Calculated properties

At the r2SCAN level, a Co substitutional on Ni (9-fold site) in As7 Ni12 Yb2 in P-6 (with 8.33% cobalt) (remark: doubtful) shows a density of states within about 0.4 eV of the Fermi energy of 1.244 states/eV per atom. According to HSE06, a neutral Zr vacancy (13-fold site) in Zr2Nb in P4/nmm (24-atom cell) has a density of states within about 0.4 eV of the Fermi energy of 1.094 states/eV per atom. At the rVV10 level, SnTe in Pnma shows a density of states within about 0.4 eV of the Fermi energy of 0.072 states/eV per atom. At the GAM level, Zn substituting for Pd (site 3 of 4) in Zr2Pd9Ag in P4/mmm (1 in 18) shows a density of states within about 0.4 eV of the Fermi energy of 0.335 states/eV per atom. According to rVV10, a neutral Pt vacancy in Hf3 Pt1 Se8 in P-3m1 (supercell size: 48 atoms) has a density of states within about 0.4 eV of the Fermi energy of 0.294 states/eV per atom. According to BEEF-vdW, La substituting for Y in Y3AlO in Pm-3m (1 in 24) has a density of states within about 0.4 eV of the Fermi energy of 0.602 states/eV per atom. According to PBEsol, Ir3 Mg2 Zr1 in Cmmm has a density of states within about 0.4 eV of the Fermi energy of 0.289 states/eV per atom, a G_VRH of 84.64 GPa, a Young's modulus E in the Hill approximation of 218.8 GPa, a Poisson's ratio (Voigt–Reuss–Hill average) of 0.293, an aggregate compressional wave velocity VP of 4.759 km/s and a shear sound speed (polycrystalline) of 2.576 km/s. According to SCAN+rVV10, Ba3 In2 Pd7 in C2/m has a density of states within about 0.4 eV of the Fermi energy of 0.408 states/eV per atom. At the AM05 level, Mg2Ni3B in R-3m shows a density of states within about 0.4 eV of the Fermi energy of 0.482 states/eV per atom. At the rev-vdW-DF2 level, an Al substitutional on Ge in Ge1 Ni7 P2 Sb2 in I4/mmm (substituted fraction x = 1/4) shows a density of states within about 0.4 eV of the Fermi energy of 0.419 states/eV per atom. According to r²SCAN+SOC, a neutral Ti-on-Zr antisite defect in As2 Hf1 Ti2 Zr1 in I4mm (supercell size: 30 atoms) has a density of states within about 0.4 eV of the Fermi energy of 0.548 states/eV per atom. At the PBEsol level, an Ag substitutional on Pt in Mo1 Ni1 Pd1 Pt1 in P4mm (substituted fraction x = 1/8) shows a density of states within about 0.4 eV of the Fermi energy of 0.888 states/eV per atom. According to r2SCAN, a Se substitutional on P (site 1 of 2) in Al1 As2 B3 P2 in P3m1 (substituted fraction x = 1/8) has a density of states within about 0.4 eV of the Fermi energy of 0.142 states/eV per atom. At the HSE06 level, a Sn substitutional on Si (5-fold site) in Au4 Si3 Sr2 Zn1 in C222 (substituted fraction x = 1/9) shows a density of states within about 0.4 eV of the Fermi energy of 0.322 states/eV per atom. At the r2SCAN level, a Ga substitutional on Ge (site 4 of 4) in Ge7 Sn5 in P-4m2 (substituted fraction x = 1/14) shows a density of states within about 0.4 eV of the Fermi energy of 0.136 states/eV per atom. At the HSE06 level, a Se substitutional on O (6-fold site) in Cu2 O3 Sr1 in Cmmm (substituted fraction x = 1/18) shows a density of states within about 0.4 eV of the Fermi energy of 0.220 states/eV per atom.